Simulation summary

r2SCAN+rVV10 predicts that YAl₃C₃ (space group No. 160) has a highest hole effective mass in any crystal direction of 1.33 m_0, a vertical energy spacing from the valence band edge to the next band below of 0.22 eV, a smallest splitting between the lowest and next conduction bands near the conduction band minimum of 1.59 eV, a minimum splitting between the top two valence bands near the VBM of 0.00 eV, a larger of the average electron and hole effective masses of 0.66 m_0 and a contrast between electron and hole directions of 9.0.